formula & symmetry & theory & IP [eV] \\
\hline
Sn$_{4}$WO$_{11}$(100) slab & P$\bar{1}$ & r2SCAN meta-GGA & 8.2 \\